Simulation summary

At the GGA-PBEsol level, In4ScAlAs5N in P3m1 shows an energy of mixing from In4ScAlN6 and In4ScAlAs6 in the P3m1 structure of 104.9 meV/atom. According to r²SCAN, a neutral Cu interstitial in ordered Si0.75Ge0.25 in P-4m2 (32-atom host supercell, Si-rich regime) has a formation energy of 1.9 eV.